DFT results

optB86b-vdW predicts that a bilayer of MoSSe (S-Mo-Se from the bottom) on MoSSe (Se-Mo-S from the bottom) sliding from AbA BcB to AbA CaC stacking (sites lettered from the bottom, anions in capitals) (remark: the same calculation in r2SCAN+rVV10 missed its lab check; sensitive to the choice of valence shells) has a Frenkel–Kontorova width of a shear-type domain wall of 3.77 nm.

rev-vdW-DF2 predicts that a 180°-twisted (antiparallel) PtSe2 bilayer whose stacking slides from AbC AcB to AbC BaC (4 GPa out-of-plane compression, bottom-to-top site notation, anions capitalized) (remark: the same calculation in r2SCAN+rVV10 missed its lab check; sensitive to the choice of valence shells) has a Frenkel–Kontorova width of a shear-type domain wall of 1.81 nm.

rev-vdW-DF2 gives a parallel bilayer of WS2 sliding from AbA BcB to AbA CaC stacking (at +2% biaxial strain, sites lettered from the bottom, anions in capitals) (remark: the same calculation in r2SCAN+rVV10 missed its lab check; sensitive to the choice of valence shells) a Frenkel–Kontorova width of a shear-type domain wall of 3.90 nm.

rev-vdW-DF2 gives a 180°-twisted (antiparallel) HfS2 bilayer whose stacking slides from AbC AcB to AbC BaC (biaxial strain of +4%, stacking sequence read from the bottom up, capital letters denote anions) (remark: the same calculation in r2SCAN+rVV10 missed its lab check; sensitive to the choice of valence shells) a Frenkel–Kontorova width of a shear-type domain wall of 4.56 nm.